Computed values

Within PET-MAD-S 1.6 (machine-learned potential), zinc blende gallium(III) nitride [No. 216] (1.5 GPa) (remark: doubtful: it includes the strain energy of another functional's geometry) is found to have an enthalpy relative to the P63/mmc structure of -461.5 meV/atom. copper(II) oxide [No. 186] (2.5 GPa) was studied in MACE-MPA-0 (machine-learned potential), where its enthalpy relative to the P63/mmc structure equals -99.95 meV/atom.